DFT results

## amorphous In-Ga-Zn oxide (In:Ga:Zn = 1:2:1), O atom (bonded to 1 In, 1 Ga and 1 Zn at 1.88 to 2.07 Å), defect-free, quenched sample 7
LAK on r2SCAN geometries results
remark: such values missed their lab check; a learned potential made the glass
C_Q (e²qQ/h) of ¹⁷O: 5.48 MHz

## amorphous indium zinc oxide with an atomic In:Zn ratio of 1:2, O atom (bonded to 2 In and 2 Zn; 2.81 Å from the defect) at an O vacancy with one H 3.9 Å away (charge -1; as H on metal; the missing O was bonded to 1 In and 3 Zn; the metals nearest to the vacant site are In at 1.7 Å, Zn at 1.8 Å, In at 2.4 Å, In at 2.5 Å and Zn at 3.2 Å)
r2SCAN results
remark: such values missed their lab check; a learned potential made the glass; it may ionize in a larger cell; metals trap two of the electrons, and in HSE06 such forms are almost never as stable as charge +1; includes a lasting rearrangement of the glass
C_Q (e²qQ/h) of ¹⁷O: 3.41 MHz
electric field gradient asymmetry parameter: 0.60

## amorphous indium zinc oxide with an atomic In:Zn ratio of 2:1, O atom (bonded to 2 In and 1 Zn at 2.03 to 2.11 Å), defect-free, quenched sample 3
r2SCAN with semicore states results
remark: such values missed their lab check; a learned potential made the glass
C_Q (e²qQ/h) of ¹⁷O: 5.27 MHz

## amorphous In-Zn oxide (In:Zn = 5:1), O atom (bonded to 2 In and 2 Zn; 3.30 Å from the defect) at an O vacancy holding one H (charge +1; as H on metal; the missing O was bonded to 2 In and 2 Zn; nearest metals Zn at 1.9 Å, In at 2.2 Å, In at 2.3 Å, Zn at 2.7 Å and In at 3.8 Å)
HSE06 on r2SCAN geometries results
remark: such values missed their lab check; a learned potential made the glass
C_Q (e²qQ/h) of ¹⁷O: 1.37 MHz

## amorphous 3:1:1 indium-gallium-zinc oxide, O atom (bonded to 2 In and 1 Ga; to 1 In and 1 Ga without the defect; 3.63 Å from the defect) at an O vacancy (charge 0; the missing O was bonded to 4 In; nearest metals In at 1.8 Å, In at 1.9 Å, In at 2.3 Å, In at 2.8 Å and Zn at 3.8 Å)
r2SCAN results
remark: such values missed their lab check; a learned potential made the glass; the structure isn't a minimum in HSE06; includes a lasting rearrangement of the glass
C_Q (e²qQ/h) of ¹⁷O: 5.04 MHz
electric field gradient asymmetry parameter: 0.23

## amorphous indium gallium oxide with an atomic In:Ga ratio of 1:5, O atom (bonded to 3 Ga at 1.90 to 1.95 Å), defect-free, quenched sample 3
r2SCAN with semicore states results
remark: such values missed their lab check; a learned potential made the glass
C_Q (e²qQ/h) of ¹⁷O: 6.62 MHz

## amorphous 5:1:3 indium-gallium-zinc oxide, O atom (bonded to 1 In, 1 Ga and 2 Zn; 2.69 Å from the defect) at an O vacancy holding one H (charge +1; as H on metal; the missing O was bonded to 2 In and 2 Zn; nearest metals Zn at 1.8 Å, In at 2.2 Å, In at 2.2 Å, Zn at 2.9 Å and Zn at 3.5 Å)
HSE06 on r2SCAN geometries results
remark: such values missed their lab check; a learned potential made the glass
C_Q (e²qQ/h) of ¹⁷O: 1.92 MHz

## amorphous indium gallium oxide with an atomic In:Ga ratio of 2:1, O atom (bonded to 3 In and 1 Ga at 1.90 to 2.39 Å), defect-free, quenched sample 8
LAK on r2SCAN geometries results
remark: such values missed their lab check; a learned potential made the glass
C_Q (e²qQ/h) of ¹⁷O: -3.33 MHz

## amorphous 1:1:2 indium-gallium-zinc oxide, O atom (bonded to 1 In and 3 Zn at 1.96 to 2.28 Å), defect-free, quenched sample 7
r2SCAN with semicore states results
remark: such values missed their lab check; a learned potential made the glass
C_Q (e²qQ/h) of ¹⁷O: 2.54 MHz

## amorphous Ga-Zn oxide (Ga:Zn = 1:5), O atom (bonded to 4 Zn; 3.78 Å from the defect) at an O vacancy holding one H (charge +1; as H on metal; the missing O was bonded to 5 Zn; nearest metals Zn at 2.1 Å, Zn at 2.1 Å, Zn at 2.4 Å, Zn at 2.4 Å and Zn at 2.8 Å)
LAK on r2SCAN geometries results
remark: such values missed their lab check; a learned potential made the glass
C_Q (e²qQ/h) of ¹⁷O: 3.06 MHz

## amorphous 1:4:1 indium-gallium-zinc oxide, O atom (bonded to 1 In and 2 Ga at 1.81 to 2.08 Å), defect-free, quenched sample 5
LAK on r2SCAN geometries results
remark: such values missed their lab check; a learned potential made the glass
C_Q (e²qQ/h) of ¹⁷O: 4.85 MHz

## amorphous gallium zinc oxide with an atomic Ga:Zn ratio of 1:2, O atom (bonded to 2 Ga and 2 Zn at 1.89 to 2.07 Å), defect-free, quenched sample 5
LAK on r2SCAN geometries results
remark: such values missed their lab check; a learned potential made the glass
C_Q (e²qQ/h) of ¹⁷O: 2.28 MHz